Calculated properties

With r2SCAN, we obtain for Y₃CBi (Cmmm, orthorhombic) a mean interband ε2 from 800 to 2500 nm of 17.
Calculations on VNi7 (Fm-3m) with r2SCAN yield a reflectance (450 nm) of 67 %, a reflectance (550 nm) of 69 %, a reflectance (633 nm) of 72 % and a reflectance (650 nm) of 74 %.